(-111) HfF4 surface, top Hf atom (originally bonded to 6 F) carrying 3 acac (the surface has 3 F fewer), surface unit cell of 1.78 nm²
functional: r2SCAN+rVV10
remark: a state may be metastable
QTAIM charge of the Hf atom: 2.88 e
overall QTAIM (Bader) charge of the ligands: -1.77 e
outward atomic displacement of Hf: 0.05 angstrom
smallest bond length linking the hafnium atom to the surface: 2.14 angstrom
number of bonds still linking the Hf atom to the surface: 4